Within r²SCAN+U, FeRuO4 (space group P21/c, No. 14) is found to have an elastic constant (C11) of 318 GPa, an elastic constant (C12) of 172 GPa, an elastic constant (C13) of 139 GPa, an elastic constant (C22) of 255 GPa, an elastic constant (C23) of 172 GPa and an elastic constant (C33) of 389 GPa. Within r2SCAN, HfTa4Mo5 (space group P4/mmm, No. 123) is found to have a shear modulus of 61.0 GPa, a Young's modulus of 167 GPa, a Poisson ratio of 0.37, a density of 13.6 g/cm³, a hydrostatic bulk modulus of 219 GPa and a universal anisotropy index of 0.46. Within r²SCAN+rVV10, SrY2Se3 (space group Immm, No. 71) is found to have a nearest neighbours (Y–Se) of 2.89 Å and a nearest neighbours (Sr–Se) of 2.95 Å. Sc4Ir2Pt (space group R-3m, No. 166) was studied in r2SCAN, where its energy of formation equals -1.08 eV/atom. Within r2SCAN, BaCaAg4 (space group P6/mmm) is found to have a mean Bader basin volume (Ba) of 30.5 Å³, a mean Bader basin volume (Ca) of 14.3 Å³ and a mean Bader basin volume (Ag) of 28.4 Å³. K2PbBr4 (space group Cmmm, No. 65) was studied in r²SCAN+rVV10, where its energy above hull equals 29 meV/atom, its cohesive energy equals 3.12 eV/atom, its density equals 3.68 g/cm³ and its formation energy with spin-orbit coupling equals -1.525 eV/atom. Within r²SCAN shifted to the HSE06 gap, AgRuO3 (space group R-3, No. 148) is found to have a refractive index at 589 nm (across c) of 4.17 and a refractive index at 589 nm (along c) of 3.44. The 119Sn Mössbauer effect in Sc5Sn4 (space group P63/mcm, No. 193) was studied in r2SCAN, where its mean isomer shift against CaSnO3 or SnO2 equals 1.89 mm/s.